## Si(100)-(2×1), with one H on each dimer atom, carrying the product of MoOCl4 → MoOCl3* + Cl* (opening one of the surface's Si-Si bonds), reaction MoCl3(μ-O)* + H2 → MoHCl2(μ-O)* + HCl, 1.18 nm² cell, gas at 10 Pa
transition-state theory on optB88-vdW//r2SCAN+rVV10 results
remark: not checked against measurements; a lower path may exist; other bonds change too; the precursor's own reaction is doubtful
decadic logarithm of the reverse reaction rate constant, k in s⁻¹, at 250 °C: 8.8

## bare Co(0001), reaction C2H5O* + H2 → EtOH + H* at a full inhibitor layer of ethanol (bound by EtOH → C2H5O* + ½ H2; 5.4 per nm²), 1.47 nm² cell, gas at 10 Pa
transition-state theory on optB88-vdW//r2SCAN+rVV10 results
remark: r2SCAN+rVV10 missed its lab check on layers' densities and losses
decadic logarithm of the reverse reaction rate constant, k in s⁻¹, at 250 °C: 5.5
Arrhenius activation energy for product desorption into the gas phase at 250 °C: 0.50 eV
log10 of the rate coefficient for desorption of the gaseous product in s⁻¹ at 250 °C: 11.8
log10 of the reactive sticking probability at 250 °C: -8.3

## bare TiN(100), reaction Mo(cht)(CO)3 → C10H7MoO3* + H* (by C-H scission, on the surface's metal atoms; Mo(cht)(CO)3 = tricarbonyl(cycloheptatriene)molybdenum) at a full inhibitor layer of 3-hexyne (bound by hexyne → C6H9* + ½ H2; 2.8 per nm²), 1.78 nm² cell, gas at 10 Pa
transition-state theory on r2SCAN+rVV10 results
remark: not checked against measurements; a product has no bond to the surface, and might desorb; with estimated vibrations
decadic logarithm of the reverse reaction rate constant, k in s⁻¹, at 250 °C: -2.2

## W(110) (clean surface), reaction Hf(NMe2)4 → C8H23HfN4* + H* (by C-H scission; Hf(NMe2)4 = tetrakis(dimethylamido)hafnium) at a full inhibitor layer of butylsilane (bound by SiH3(nBu) → SiC4H11* + ½ H2; 4.7 per nm²), 1.48 nm² cell, gas at 10 Pa
transition-state theory on optB88-vdW//r2SCAN+rVV10 results
remark: not checked against measurements; a product has no bond to the surface, and might desorb; with estimated vibrations
decadic logarithm of the reverse reaction rate constant, k in s⁻¹, at 250 °C: 2.9